Simulation summary

wurtzite ZnO in P63mc, vacancy of Zn next to interstitial H, charge +1, spin 1, about Cs symmetry, nucleus: Zn with 4 O at 1.94 to 2.01 Å, 2.01 Å from the atom with the most spin, mean of 2 alike, the lower in isotropic coupling's size of 2 such by r2SCAN on HSE06 geometries => quadrupole coupling eQVzz/h of ⁶⁷Zn 12.7 MHz, net spin on the atom (in its Voronoi cell) 0.013 electrons
InGaZnO$_{4}$ in P2/m, Li$_{\mathrm{Zn}}$ center, Ga and Zn ordered in rows, charge +1, spin 1, about C1 symmetry, nucleus: Zn with 4 O at 1.94 to 1.98 Å, 2.54 Å from the atom with the most spin by DD-PBE0 on HSE06 geometries => quadrupole coupling eQVzz/h of ⁶⁷Zn -7.04 MHz, net spin on the atom (in its Voronoi cell) 0.008 electrons